When Cl replacing N in rhombohedral Zr<sub>2</sub>CN in R-3m, #166 (substituted fraction x = 1/7) is calculated with SevenNet-0 (machine-learned potential), the substitutional energy is 2.0 eV. When Ga replacing Ge in orthorhombic SiGeO<sub>4</sub> in Pnc2, #30 (substituted fraction x = 1/4) is calculated with GGA-PBE, the substitutional energy is 1.1 eV. When Au replacing Pd in cubic LiPdGa<sub>2</sub> in Fm-3m, #225 (substituted fraction x = 1/8) is calculated with GGA-PBEsol, the substitutional energy is 0.7 eV. When Pb replacing Ga in tetragonal CuCd<sub>2</sub>GaSe<sub>4</sub> in I-42m, #121 (substituted fraction x = 1/4) is calculated with MACE-MPA-0 (machine-learned potential), the substitutional energy is 1.1 eV. When Ge replacing In in rhombohedral InAlO<sub>3</sub> in R3c, #161 (substituted fraction x = 1/8) is calculated with GGA-PBEsol, the substitutional energy is 1.6 eV. We ran DFT-LDA on Br replacing Te in trigonal InGa<sub>3</sub>TeSe<sub>3</sub> in P3m1, #156 (ε<sub>biaxial</sub> = -0.75%, strain plane (0001) in the ordered-cell basis, doping level 1/4) (remark: doubtful: it includes the strain energy of another functional's geometry) and found that its substitutional energy is -0.3 eV. We ran GGA-PBEsol on Zn replacing Ga (site 1 of 2) in trigonal InGa<sub>2</sub>P<sub>3</sub> in P3m1, #156 (substituted fraction x = 1/8) and found that its substitutional energy is 0.8 eV. When As substituting for S in 2H-WS2 in P63/mmc (1 in 16) is calculated with r2SCAN+rVV10 (remark: doubtful: it includes the strain energy of another functional's geometry), the substitutional energy is 2.2 eV. When Al replacing Ge (next to 3 C) in rhombohedral Ge<sub>3</sub>C in R3m, #160 (substituted fraction x = 1/21) is calculated with PET-MAD-S 1.6 (machine-learned potential), the substitutional energy is -1.5 eV. We ran rSCAN on Pb replacing Ga in rhombohedral GaAlO<sub>3</sub> in R3c, #161 (substituted fraction x = 1/8) (remark: doubtful: it includes the strain energy of another functional's geometry) and found that its substitutional energy is 4.7 eV. When Hf replacing Ta in cubic Ta<sub>3</sub>Pb in Pm-3n, #223 (substituted fraction x = 1/24) is calculated with r²SCAN, the substitutional energy is -0.1 eV. We ran GGA-PBEsol on Cu replacing Cd in perovskite cadmium metastannate (substituted fraction x = 1/8) and found that its substitutional energy is 2.2 eV. When Ge replacing C in hexagonal NbCrAlC in P6<sub>3</sub>mc, #186 (substituted fraction x = 1/8) is calculated with SevenNet-l3i5 (machine-learned potential), the substitutional energy is 1.7 eV. We ran GGA-PBE on Cd replacing Sc (site 1 of 2) in monoclinic Sc<sub>2</sub>TaNbO<sub>8</sub> in P2, #3 (substituted fraction x = 1/4) (remark: doubtful: it includes the strain energy of another functional's geometry) and found that its substitutional energy is 8.2 eV. We ran DFT-LDA on In replacing Ge in rhombohedral GST124 in R3m, #160 (substituted fraction x = 1/4) and found that its substitutional energy is -0.4 eV. When B substituting for C (site 2 of 4) in NbSi3C4 in P3m1 (1 in 16) is calculated with PET-OMat-S (machine-learned potential), the substitutional energy is 1.2 eV. We ran PBE+D3(BJ) on S replacing Se (site 2 of 4) in 4H-niobium diselenide (substituted fraction x = 1/24) and found that its substitutional energy is -0.5 eV. We ran DFT-LDA on Se replacing S in hexagonal WMoS<sub>2</sub>Te<sub>2</sub> in P-6m2, #187 (substituted fraction x = 1/8) (remark: doubtful: it includes the strain energy of another functional's geometry) and found that its substitutional energy is 0.4 eV. When Si replacing In (next to 3 As and 1 P) in trigonal In<sub>2</sub>GaPAs<sub>2</sub> in P3m1, #156 (substituted fraction x = 1/8) is calculated with GGA-PBE, the substitutional energy is 0.6 eV. We ran rev-vdW-DF2 on P substituting for S (next to 1 Hf and 2 Pt) in HfPtS2Te2 in Pm (1 in 8) and found that its substitutional energy is 1.1 eV. When Al substituting for Si in Si in Ia-3 (1 in 32) is calculated with r²SCAN, the substitutional energy is 0.6 eV. When Nb replacing vanadium in orthorhombic VWN<sub>2</sub> in Pmm2, #25 (substituted fraction x = 1/8) is calculated with GGA-PBEsol, the substitutional energy is 0.4 eV. We ran GGA-PBE on Si substituting for Al in AlGaAs2 in P4/mmm (1 in 8) and found that its substitutional energy is 0.8 eV. We ran r²SCAN on Bi replacing Si in rhombohedral Ag<sub>2</sub>SiTeO<sub>6</sub> in R3, #146 (substituted fraction x = 1/4) (remark: doubtful: it includes the strain energy of another functional's geometry) and found that its substitutional energy is 6.7 eV. We ran PET-MAD-S 1.6 (machine-learned potential) on Ag replacing Li in beta-lithium aluminide (substituted fraction x = 1/16) and found that its substitutional energy is 0.7 eV. When Mg replacing Ga in beta-HGaO<sub>2</sub> (substituted fraction x = 1/8) is calculated with rSCAN (remark: doubtful: it includes the strain energy of another functional's geometry), the substitutional energy is 0.5 eV. When Sb replacing Si (site 4 of 6) in monoclinic Ge<sub>2</sub>Si<sub>3</sub> in Cm, #8 (substituted fraction x = 1/18) is calculated with SCAN (remark: doubtful: it includes the strain energy of another functional's geometry), the substitutional energy is 1.2 eV. When P substituting for Se in SbSeI in Pnma (1 in 8) is calculated with PBE+D3(BJ), the substitutional energy is 1.7 eV. When Sb replacing Mo (site 2 of 2) in hexagonal molybdenum mononitride in P6<sub>3</sub>/mmc, #194 (substituted fraction x = 1/16) is calculated with MACE-MPA-0 (machine-learned potential), the substitutional energy is 4.5 eV. When Sn replacing Al in orthorhombic In<sub>2</sub>AlGaP<sub>2</sub>As<sub>2</sub> in Fmm2, #42 (substituted fraction x = 1/4) is calculated with r²SCAN (remark: doubtful), the substitutional energy is 2.0 eV. We ran GGA-PBE on Hf replacing Sc in C15 ScAl<sub>2</sub> in Fd-3m, #227 (substituted fraction x = 1/8) (remark: doubtful: it includes the strain energy of another functional's geometry) and found that its substitutional energy is 0.1 eV. When Sc replacing Ca in tetragonal CaMgF<sub>4</sub> in P4/mmm, #123 (substituted fraction x = 1/4) is calculated with MACE-MPA-0 (machine-learned potential), the substitutional energy is 0.7 eV.